Calculated properties

When the Se_{Si}-Te_{Si} associate in silicon (Si) (charge +1, spin 1/2, about C3v symmetry, nucleus: Si with 4 Si at 2.34 to 2.36 Å, 5.79 Å from the atom with the most spin, mean of 3 alike) is calculated with HSE (remark: probably depends on the cell's size; sensitive to the k-mesh; the isotropic part lacks core polarization), the ²⁹Si a_iso is -15.4 MHz and the b(²⁹Si) (A∥ = a + 2b) is -0.40 MHz.

When the Be_{Si}-F_{i} associate in 4H-silicon carbide in P63mc (4H polytype, charge 0, spin 1/2, on the hexagonal site of Si, about Cs symmetry, nucleus: Si with 4 C at 1.85 to 1.91 Å, 1.85 Å from the atom with the most spin, mean of 2 alike) is calculated with PBEsol on HSE06 geometries (remark: the isotropic part lacks core polarization), the ²⁹Si a_iso is 21.6 MHz and the b(²⁹Si) (A∥ = a + 2b) is 0.30 MHz.